Simulation summary

[DFT-PBE] ordered In0.5Al0.5P (space group P3m1): calculated bandgap = 1.5 eV [experiment: In0.5Al0.5P (alloy, F-43m): smallest direct gap = 2.61 eV (film, 6e+17 carriers per cm³, p-type cladding layer in laser structure, photoreflectance)]
[HSE06@PBE] Na2PtO2 (space group Immm), biaxial ε_∥ = +1.2%, (001) plane: calculated bandgap = 3.0 eV
[DFT-PBE] VMo2Si6 (space group Fmmm), biaxial ε_∥ = -1.5%, (100) plane: calculated bandgap = 0.0 eV
[DFT (r2SCAN)] Sn7Si5 (space group Cm): calculated bandgap = 0.0 eV
[HSE03] CuScSSe (space group Pmm2): calculated bandgap = 2.0 eV
[DFT-PBE] Pb3Sn3STe5 (space group Pmmm), uniaxial [001] strain of +1.5%, laterally clamped: calculated bandgap = 0.0 eV
[DFT-PBEsol] BaSnO3 (space group Pm-3m), fixed SrSnO3 cell (remark: doubtful): calculated bandgap = 1.3 eV [experiment: unstrained BaSnO3 (perovskite, Pm-3m): band gap = 3.1 eV]
[HSE06@PBE] Zr3Si3N8 (space group R3), biaxial ε_∥ = +1.2%, (0001) plane: calculated bandgap = 3.8 eV